{"formula": "gaseous BF(NH2)2", "case": "name: diaminofluoroborane", "xc": "G0W0@ωB97X-D3(BJ)//ωB97X-D3(BJ)", "remark": "not checked against measurements", "electron binding energy of occupied level 9, numbered downward from the highest with degenerate levels taken together [eV]": 27.1, "electron binding energy of occupied level 10, numbered downward from the highest with degenerate levels taken together [eV]": 27.8, "electron binding energy of occupied level 11, numbered downward from the highest with degenerate levels taken together [eV]": 36.9}